DFT results

DFT-r2SCAN run on PdCuAu2 (P4/mmm, #123) finished: reflectance at 450 nm = 53 %, reflectance at 550 nm = 62 %, reflectance at 633 nm = 66 %, reflectance at 650 nm = 66 %
DFT-r2SCAN run on La8Ir3PdAu4 (R-3m) finished: PDOS(EF) of lanthanum 5d orbitals per eV per atom of La = 0.60, PDOS(EF) of lanthanum 4f orbitals per eV per atom of La = 0.072, PDOS(EF) of iridium 5d orbitals per eV per atom of Ir = 0.089, PDOS(EF) of palladium 4d orbitals per eV per atom of Pd = 0.047, PDOS(EF) of gold 5d orbitals per eV per atom of Au = 0.031